First-principles data

Crystal & Space group & Theory & Volume [Å³ per atom] \\
\hline
AlAuHf & F$\bar{4}$3m & LAK & 20.7 \\
AlSBr & Pmn2$_{1}$ & r²SCAN+D3(BJ) & 25.7 \\
ZrTi2Pd3Zn6 & Imm2 & HSE06 & 15.2 \\
Nb$_{5}$HfN$_{6}$ & P$\bar{6}$m2 & r2SCAN & 10.8 \\